Simulation summary

With r²SCAN, we obtain for Be on Ga's site next to O on As's site in zinc-blende GaAs in F-43m (remark: the host may rearrange around Be_Ga–O_As(-2)) a transition level (0/2-) above E_v of 0.93 eV.
With r2SCAN+rVV10 with HSE06 band edges, we obtain for a vacant Sb site (Va_Sb) in CuS₃Sb in No. 148 (remark: further charges may be stable) a transition level (+/-) above E_v of 0.73 eV and a transition level (+/-) below E_c of 0.14 eV.